DFT results

With DFT (PBEsol), we obtain for Sb substituting for Si (site 1 of 2) in SrCaAuSi3 [Fmmm] (1 in 12) a substitution energy of 0.51 eV.
With r2SCAN meta-GGA, we obtain for N substituting for O in Ca3ZnO [R-3m] (1 in 7) a substitution energy of 3.53 eV.
Calculations on a lead dopant on a magnesium site (3-fold site) in rhombohedral Mg7Ba6 [R-3m, rhombohedral] (site fraction 1/14) with GAM (remark: doubtful: it includes the strain energy of another functional's geometry) yield a substitution energy of -0.51 eV.
Calculations on a fluorine dopant on an oxygen site (site 6 of 7) in rhombohedral Nb8Na3K3P5O35 [R32, rhombohedral] (site fraction 1/35) with r2SCAN meta-GGA yield a substitution energy of 0.72 eV.